Calculated properties

Ta-Rh-Co compound Ta3RhCo8 (space group #10), Sc_Ta defect (next to 12 Co), 1 in 6 by PBEsol → substitution energy 0.73 eV
yttrium indium sulfide (Y3InS) (space group #63), (100) surface, 5.8 Å film by HSE06 → work function 2.88 eV
Cu-In compound CuIn3 (space group #11), (110) surface, 7.1 Å film by HSE06 → work function 3.92 eV
beryllium cadmium selenide (Be2CdSe3) (space group #43), (010) surface, 5.8 Å film by PET-OMAD-S+D3(BJ) (machine-learned potential) → surface energy 0.75 J/m²
lanthanum yttrium oxide (La4Y2O9) (space group #8), neutral V_La defect (site 1 of 4), 30-atom cell by vdW-DF-cx → net spin moment of the cell 2.997 μB, largest spin moment on one atom 0.602 μB
BaMgAsF (space group #129), (100) surface, 8.7 Å film by r2SCAN+SOC → ionization potential 3.82 eV
PtBi2 (space group P-3m1), neutral O interstitial, 27-atom cell by PBEsol → density of states within about 0.4 eV of the Fermi level 0.503 states/eV per atom
barium nickel oxide (BaNiO3) (space group #186) by SOGGA → theoretical widest gap near the Fermi level 1.027 eV, theoretical gap between filled and empty levels 1.027 eV
mercury zinc telluride (HgZn5Te6) (space group #115), neutral V_Zn defect (site 2 of 3), 24-atom cell by r2SCAN+D3(BJ)-ATM (remark: doubtful: the moment doesn't fit the electron count, so bands are partly filled on this k-mesh) → net spin moment of the cell 0.719 μB, largest spin moment on one atom 0.135 μB
barium uranium cobalt oxide (Ba2UCoO6) (space group #225) by LDA+U → largest spin moment on one atom 2.266 μB
calcium platinum aluminum silicide (Ca2Pt4Al3Si) (space group #115), neutral Ca_Pt defect (site 1 of 3), 30-atom cell, from the pure elements by PBEsol → formation energy 2.91 eV
Al2SiSe (space group #122), As_Si defect, 1 in 8 by HSE06 → substitution energy -0.37 eV
magnesium cadmium iodide (MgCdI4) (space group #10), sheet, 1 layer by LDA → electron affinity 3.90 eV
Rh-Sn compound Rh3Sn (space group #221) by PBEsol → density of states within about 0.4 eV of the Fermi level 1.091 states/eV per atom
Ir-Co-Pt compound Ir2CoPt (space group #160), neutral V_Ir defect (next to 9 Ir and 3 Pt), 36-atom cell, from the pure elements by r2SCAN → formation energy 1.30 eV
ZrGeO4 (space group I41/amd), (110) surface, 9.5 Å film by HSE06 → mean distance to the nearest neighbour 1.811 Å, distance between the film's outermost nuclei 9.033 Å, shortest distance between two atoms 1.729 Å
lanthanum indium oxide (La4In2O) (space group #139) by PBEsol → formation energy -1.09 eV per atom
Li2O (space group Fm-3m), (110) surface, 11.3 Å film by SCAN (remark: doubtful: it includes the strain energy of another functional's geometry) → surface energy 1.12 J/m²
barium platinum germanide (BaPtGe) (space group #198), (001) surface, 10.1 Å film by r2SCAN → surface energy 0.96 J/m²
Si4GeSn3 (space group Amm2), neutral Ge vacancy, 32-atom cell by r2SCAN → theoretical gap between filled and empty levels 0.000 eV
strontium silver zirconium sulfide (Sr2Ag2ZrS5) (space group #12), (010) surface, 3.9 Å film by LDA (remark: doubtful: it includes the strain energy of another functional's geometry) → surface energy 0.54 J/m²
CaPt2GaSi (space group P4/nmm), (100) surface, 4.1 Å film by r2SCAN → theoretical band gap 0.00 eV
In4GaPSb4 (space group Cm), (010) surface, 4.5 Å film by PBEsol → surface energy 0.41 J/m²
Sn3Ge2 (space group Cm) by MVS → density of states within about 0.4 eV of the Fermi level 0.367 states/eV per atom
calcium bismuth oxide (Ca2Bi2O7) (space group #74), Sb_Bi defect (site 1 of 2), 1 in 8 by HSE06 (remark: doubtful: it includes the strain energy of another functional's geometry) → substitution energy -2.61 eV
K2Na2SSe (space group #99), As_S defect, 1 in 4 by HSE06 (remark: doubtful: it includes the strain energy of another functional's geometry) → substitution energy 3.10 eV
Cd3ZnTe3Se (space group #8) by PET-OMat-S (machine-learned potential) → formation energy -0.50 eV per atom
TiV3Mo8 (space group P-4m2) by vdW-DF → net magnetic moment 0.14 μB per atom
PbGe3SSe3 (space group #8) by PBEsol → formation energy -0.30 eV per atom
Pb3ZnSSe3 (space group #38) by PBEsol (remark: doubtful: the gap is so narrow that the bands may be inverted) → mean electron effective mass 0.16 electron masses
Mg2CdS3 (space group Fdd2), (010) surface, 6.0 Å film by PET-OMAD-S (machine-learned potential) → surface energy 0.55 J/m²
GeBi2S2Te2 (space group R3m) by r2SCAN+rVV10 → lattice constant a 4.121 Å, lattice constant c 40.32 Å, density 6.803 g/cm³, mean distance to the nearest neighbour 2.868 Å, mean spacing of the layers 13.44 Å